First-principles data

formula; symmetry; case; method; remark; result
FePd; P63/mmc; -; MEAM (force field); -; B_0 170 GPa
Sb2Ge3O9; P63/m; sheet, 2 layers; r2SCAN+D3(BJ); -; electron affinity 2.0 eV
LuScSi2O7; C2; -; MACE-MPA-0 (machine-learned potential); -; cell volume per atom 12 Å³ per atom
hcp Ru; P63/mmc; (0001) surface, 6.4 Å film; DFT-PBE; doubtful: it includes the strain energy of another functional's geometry; surface energy 2.5 J m-2